Calculated properties

gaseous WOI2⁻ (doublet, anion of: diiodooxotungsten) was studied in ωB97X-D3(BJ), where its Hirshfeld charge of the tungsten atom equals 0.02 e, its Hirshfeld charge of the oxygen atom equals -0.38 e, its Hirshfeld charge per I atom equals -0.32 e, its unpaired spin population on tungsten from Hirshfeld analysis equals 0.89, its unpaired spin population on oxygen from Hirshfeld analysis equals -0.03 and its integrated spin density on each I atom (Hirshfeld partitioning) equals 0.07.
dissociative electron ionisation of an isolated HfClBr molecule into HfCl⁺, atomic bromine and 2 outgoing electrons was studied in B2GP-PLYP-D3(BJ)//ωB97X-D3(BJ) (remark: not checked against measurements), where its thermochemical onset at 0 K equals 11.57 eV.